Calculated properties

parallel BN bilayer along the Ab Bc → Ab Ca sliding path, εxx = εyy = +4%, atomic planes listed from the bottom, A/B/C for anions and a/b/c for cations; DFT (LDA) (remark: not checked against measurements); shear-type domain boundary energy (Frenkel-Kontorova): 0.775 eV/nm; tensile DW energy (FK model): 1.174 eV/nm; tensile soliton width (Frenkel-Kontorova model): 9.02 nm
wurtzite AlN with Y on 41.7% of the cation sites, stress-free, one quasi-random Al28Y20N48 cell; DFT (PBEsol) (remark: the same calculation in r2SCAN+rVV10 missed its lab check); ε∞,⊥: 5.89; high-frequency dielectric constant parallel to the c axis: 5.99
AlN in P63mc, ordered alloy with B on 1 of 4 Al sites, wurtzite structure, neutral Al3BN4 cell of symmetry P3m1, B fills whole (0001) planes, in tension along [0001], other stresses relaxed; DFT (r2SCAN); ε_trans along [2-1-10] at ε_axial = +1%: -0.2 %; ε_trans along [2-1-10] at ε_axial = +2.5%: -0.4 %; ε_trans along [2-1-10] at ε_axial = +5%: -0.8 %; ε_trans along [2-1-10] at ε_axial = +7.5%: -1.0 %; ε_trans along [2-1-10] at ε_axial = +10%: -1.2 %; ε_trans along [2-1-10] at ε_axial = +12.5%: -1.3 %
gaseous NBr, name: nitrogen monobromide; ωB97M-V//ωB97X-D3(BJ) (remark: not checked against measurements); adiabatic ionization energy (AIE): 10.47 eV; VEA: 0.74 eV; AEA to a weakly bound anionic complex of fragments: 1.25 eV
gas-phase dissociative electron attachment e⁻ + Ru(allyl)Br(CO)3 → Ru(allyl)Br(CO)2⁻ + CO; ωB97M-V//ωB97X-D3(BJ) (remark: not checked against measurements); thermochemical threshold at 0 K: -0.57 eV
aqueous cleavage of the P-O bond of PO(OH)2-OPO(OH)2 (a cluster model of phosphosilicate glass) by water (helped by H3PO4), reactants plus 3 explicit H2O, etchant conc. 1 M, direct non-adduct route; PBE0-D3(BJ)/SMD//B3LYP-D4 (remark: this method missed its lab check); free energy of activation ΔG_act (25 °C, max. rise from reactants or any prior minimum): 124.4 kJ/mol; log₁₀(k_TST/s⁻¹) per bond (25 °C, [etchant] = 1 M): -9.0
rhodium silicide in Pnma, interstitial B diffusion, along [100], the fastest diffusion direction; r2SCAN + harmonic transition-state theory (remark: not checked against measurements); log₁₀ D (D in m²/s) at 100 °C: -18.4; log₁₀ D (D in m²/s) at 400 °C: -13.0; log₁₀ D (D in m²/s) at 800 °C: -10.6; Arrhenius activation energy Ea of diffusion at 400 °C: 0.89 eV; log10 D0 (D0 in m²/s, T = 400 °C): -6.4
additional nickel atom in the amorphous Al2O3 matrix, most stable site in each amorphous cell, cell-averaged; r2SCAN+rVV10 on r2SCAN geometries (remark: not checked against measurements; a learned potential made the glass); charge-state transition level (+1/+2) referenced to the VBM: 2.00 eV; charge-state transition level (0/+1) referenced to the VBM: 3.15 eV; charge-state transition level (-1/0) referenced to the VBM: 3.99 eV
(101)-oriented SiO2 in the alpha-cristobalite phase with 4.9 surface F atoms per nm², etch step (*O)2SiF2 + FNO(g) → (*O)SiF3 + *ONO (FNO breaking the Si-O back bond; once the site has reacted with 1 HF), 1.63 nm² surface cell; r2SCAN+rVV10 (remark: this method missed its lab check on barriers; a lower path may exist); Ea (from the adsorbed state): 0.47 eV; TS energy relative to isolated reactants: 0.26 eV; Ea (reverse): 0.55 eV; overall barrier height (largest energy of any state relative to any preceding state): 0.47 eV
the reaction OH* → H* + O* on Al/Rh-terminated RhAl(110); optB88-vdW//rev-vdW-DF2 (remark: the same calculation in rev-vdW-DF2 missed its lab check); Ea from the adsorbed reactant: 0.85 eV
monoclinic HfO2(001) on amorphous SiO2, O atom (bonded to 3 Hf at 2.03 to 2.24 Å; 2.2 Å from the defect's centre; 2.9 Å into the monoclinic HfO2 from the interface) at an O vacancy (charge +2; 1.8 Å into the monoclinic HfO2 from the interface) in a stack; hybrid DFT (HSE06) (remark: one small model of the interface; atoms move off their sites); ground-state intrinsic atomic orbital charge q_IAO of O: -0.81 e
gaseous GaMe2(NHtBu), name: (tert-butylamido)dimethylgallium; PBE0-D3(BJ)//ωB97X-D3(BJ); ionization energy without geometry relaxation: 8.08 eV
pseudomorphic Zn on Ag(110); RPBE (remark: the same calculation in r2SCAN+rVV10 missed its lab check on wetting; two layers have merged into one denser, buckled layer); energy per atom to add ML 2, referenced to strain-free bulk metal: 0.09 eV; energy per atom to add ML 3, referenced to strain-free bulk metal: -0.16 eV
AlH3(N(CH3)3) surface species on Al/Sc-terminated Al3Sc(111); detailed balance with unit sticking on RPBE//rev-vdW-DF2 (remark: the same calculation in rev-vdW-DF2 missed its lab check on binding energies; some starts fell apart, so it may be short-lived); log10(k_des/s⁻¹) at 200 °C: 10.4; log10(k_des/s⁻¹) at 300 °C: 11.5; log10(k_des/s⁻¹) at 400 °C: 12.2
2H-tungsten diselenide, Cu incorporated on the W sublattice (Cu_W), best-case growth conditions for incorporation, μ_Cu = -0.31 eV and μ_W = -1.7 eV with the elemental standard states as zero; r2SCAN+rVV10 with HSE06 band edges (remark: not checked against measurements); defect formation energy ΔHD,q (q = +1, EF = EV): 3.13 eV; defect formation energy ΔHD,q (q = 0, EF = EV): 3.19 eV; defect formation energy ΔHD,q (q = -1, EF = EV): 3.82 eV; defect formation energy ΔHD,q (q = -2, EF = EV): 4.98 eV; defect formation energy ΔHD,q (q = -3, EF = EV): 6.65 eV; defect formation energy E^f for a mid-gap Fermi level: 3.07 eV
AlH2I on Al-terminated RuAl(100); rev-vdW-DF2 (remark: this method missed its lab check on binding energies); adsorption Gibbs free energy ΔG_ads(T, p) at T = 200 °C and p = 10 Pa, harmonic approximation: -1.21 eV; adsorption Gibbs free energy ΔG_ads(T, p) at T = 300 °C and p = 10 Pa, harmonic approximation: -0.93 eV; adsorption Gibbs free energy ΔG_ads(T, p) at T = 400 °C and p = 10 Pa, harmonic approximation: -0.66 eV
amorphous HfO2 surface carrying 6.7 × 10¹⁴ OH/cm², band of the bend of OH bonded to Hf (mixed with the bend of OH bonded to two Hf; the higher in wavenumber of 2 such; one mode per cell), cell area 1.2 nm²; DFT (PBEsol) (remark: not checked against measurements; one small patch, and a learned potential made the glass); integrated IR absorption intensity per cell, polarised along the surface normal: 9.7 km/mol
β-Si3N4(0001) with 6.0 NH2 and 6.0 NH per nm², reaction N-H* + SiMe(NMe2)3 → N-SiMe(NMe2)2* + HNMe2 (first ligand exchange), 1.50 nm² cell; r2SCAN+rVV10; q_Bader of the reacting H atom at the TS: 0.48 e; q_Bader of the reacting Si atom at the TS: 3.08 e
surface reaction CH3C(O)NCH2(ads) + O(ads) → CH3C(O)NCH(ads) + OH(ads) on Cu(111); harmonic transition-state theory on optB88-vdW//rev-vdW-DF2 (remark: the same calculation in rev-vdW-DF2 missed its lab check on barriers); common logarithm of the rate constant of the forward reaction in s⁻¹ per site, at 200 °C and unit coverages: 3.6; common logarithm of the rate constant of the forward reaction in s⁻¹ per site, at 300 °C and unit coverages: 5.3; common logarithm of the rate constant of the forward reaction in s⁻¹ per site, at 400 °C and unit coverages: 6.6; log10 of the backward rate constant in site⁻¹ s⁻¹ at 300 °C and unit coverages: 6.6
a stack of monoclinic HfO2(010) between TiN(001) electrodes with 7.5 more O per nm², interface 2; DFT (PBEsol) (remark: one small model of the interface; the same calculation in HSE06 failed its lab check); electron Schottky barrier height at the metal/oxide interface: 1.68 eV
dissociative ionization of gaseous Ru(C4H6)(CO)3 by electron impact to give Ru(C4H6)(CO)2 + CO⁺ + 2 e⁻, ligand: butadiene; r2SCAN-D4//ωB97X-D3(BJ) (remark: not checked against measurements); thermochemical threshold at 0 K: 15.71 eV
V_O with 2 added H near the a-SiO2/a-InGaZnO4 interface, distance from interface 1 into the amorphous InGaZnO4: 6.4 Å; HISS (remark: one site in one model; a metastable level in HSE06; the passivant doesn't stay bonded at the defect; an unsure charge correction; its depth differs with its charge; the same calculation in HSE06 missed its lab check); (+3/+2) charge transition level above the VBM of amorphous InGaZnO4: 1.91 eV
titanium disilicide in Fddd, interstitial S diffusion, resting state: S_Si + kicked-out Si, ∥ [001] (fastest direction), cell setting a ≤ b ≤ c, H2S/H2 atmosphere at 1 bar per gas, hypothetical dilute solution without compound formation; r2SCAN + harmonic transition-state theory (remark: not checked against measurements); base-10 logarithm of the permeability in atoms per meter per second at 100 °C: -29.8; base-10 logarithm of the permeability in atoms per meter per second at 400 °C: -7.6; base-10 logarithm of the permeability in atoms per meter per second at 800 °C: 2.9
θ-aluminum oxide in C2/m, interstitial Mg diffusion, path: the lowest for long-range travel along one line, charge +2; DFT (r2SCAN) (remark: a rival form or path lies close; it may have changed its form; not checked against measurements); activation energy for migration under -2% biaxial strain in the (001) plane: 0.962 eV